monoclinic double perovskite Sr2InNbO6 by r2SCAN → calculated E_gap 4.2 eV
NiV2O6 in C2/m by r²SCAN+U → mean free path at which the normalized cumulative κph reaches 0.5 at 300 K in r²SCAN+U BTE calculations 10.0 nm, relative weight of four-phonon processes in the scattering of heat-conducting phonons at 300 K (r2SCAN+U Boltzmann transport) 8.0 %
CaMo2O4 in Fd-3m, No. 227 by r²SCAN+U, with HSE06's ε∞ → maximum zone-center phonon frequency with LO-TO splitting 618 1/cm, maximum principal refractive index n_max 2.10
Ni7PdSi8 in P-1, (110) surface, no spin by r2SCAN → E_surf 1.9 J/m^2
ZnInAsS in R3m, No. 160 by strained cells' levels (r²SCAN, without spin-orbit coupling) → hole deformation potential 3.6 eV
ZrTa3C4 in I4/mmm, No. 139 by the Boltzmann equation for a metal (on r²SCAN's electron-phonon coupling, with PBEsol's spin-orbit correction) → r2SCAN electron mean free path at 300 K, including any spin-orbit correction 4.1 nm, phonon-limited electrical resistivity at 300 K 22.39 uOhm cm, r2SCAN resistivity of a square wire of width 8 nm at 300 K, including any spin-orbit correction 26.9 uOhm cm, electron Drude lifetime τD at T = 300 K from r2SCAN, with spin–orbit correction if any 4.5 fs, resistivity along the most resistive direction divided by that along the least resistive (r²SCAN, any spin-orbit correction included) 1.12, r2SCAN electron-phonon resistivity at 300 K in the lowest-resistivity direction, including any SOC correction 21.61 uOhm cm
MgCdBe2Se4 in I-42m, No. 121 by Boltzmann equation in r²SCAN+rVV10 → proportion of κL due to wave-like phonon tunnelling at 300 K (Boltzmann equation, r2SCAN) 0.88 %, lattice thermal conductivity anisotropy κ_max/κ_min at 300 K (dispersion-corrected r2SCAN) 1.38, smallest principal value of the lattice thermal conductivity tensor at 300 K from r²SCAN with van der Waals interactions 7.30 W/m-K, mode-averaged phonon linewidth normalized by frequency at 300 K in r2SCAN with van der Waals corrections 1.0 %, Tr(κL)/3 at 300 K from DFT (r2SCAN) and the Boltzmann transport equation 9.16 W/m-K
Li2Nb4O11 in C2/c, No. 15 by r²SCANh, of the electrons alone, at long wavelengths → optical anisotropy Δn 0.090, refr. index 2.254